First-principles data

compound  space group  system  theory  remark  result
cubic Ra2YOsO6  Fm-3m  substitutional N impurity at the O site (NO), 1/18 substitution  r2SCAN+D3(BJ)  not the ground state  net spin moment of the cell 6 μB; largest spin moment on one atom 1.550 μB
cubic MgNbRuAl  F-43m  neutral Al antisite on the Nb site (AlNb), 32-atom supercell  SOGGA11-X  doubtful: the moment doesn't fit the electron count, so bands are partly filled on this k-mesh  calculated widest gap near the Fermi level 1.061 eV; calculated gap between filled and empty levels 0.000 eV; net spin moment of the cell 1.5 μB; largest spin moment on one atom 0.193 μB
Ti2Pd  -  (101) film, about 12 Å thick, with Bi for the outermost Ti  r2SCAN  -  density of states within about 0.2 eV of the Fermi level 0.725 states/eV per atom
monoclinic HfSnS4  C2/c  -  PET-OMAD-S+D3(BJ) (machine-learned potential)  without LO-TO splitting  highest zone-center phonon frequency 339 cm-1
LuTaO4  P21/c  neutral Lu vacancy, 48-atom cell  r2SCAN  -  calculated widest gap near the Fermi level 3.014 eV; calculated gap between filled and empty levels 0.769 eV
tetragonal La2AuGa7  P-4m2  neutral He at an interstitial site (He(i)), 30-atom supercell  r2SCAN  -  largest shift of a host atom 0.255 Å
hexagonal GeSb4Te7  -  substitutional Si impurity at the Sb site (SiSb) (site 1 of 2), 1/16 substitution  r2SCAN+rVV10  -  lattice constant a 4.241 Å; lattice constant c 24.01 Å; mean distance from the doped site to its 6 nearest neighbours 2.967 Å; change in volume per atom -1.837 %
(0 0 1) tetragonal CaLaSe2 surface  I41/amd  slab thickness = 17.8 Å  PBEsol  doubtful  work function 2.5 eV
LiAgGa2S4  I-4  -  optB88-vdW  -  formation energy -0.9 eV/atom
monoclinic CuAsTe3  P21  substitutional S impurity at the As site (SAs), 1/8 substitution  r2SCAN+SOC  doubtful: it includes the strain energy of another functional's geometry  substitution energy 0.2 eV
NiV2O6  C2/c  neutral O interstitial, 36-atom cell, from the pure elements  HSE06  -  formation energy 1.4 eV
(1 1 0) monoclinic RbTlS surface  C2/m  slab thickness = 4.2 Å  GW (G0W0@r2SCAN)  -  calculated band gap 4.4 eV
(11-20) trigonal CsMnBiCl6 surface  P312  slab thickness = 6.8 Å  PBEsol  -  net magnetic moment 0.6 μB/atom
TiS  P-6m2  C substituting for S, 1 in 27  r2SCAN  -  lattice constant a 3.256 Å; lattice constant c 3.201 Å; mean distance from the doped site to its 6 nearest neighbours 2.298 Å; change in volume per atom -0.902 %
(11-20) trigonal YScCu2O4 surface  P-3m1  slab thickness = 5.0 Å  r2SCAN+rVV10  -  calculated smallest direct gap 2.120 eV
Y3IrNi2Al3  P-62m  -  PBEsol  -  formation energy -0.7 eV/atom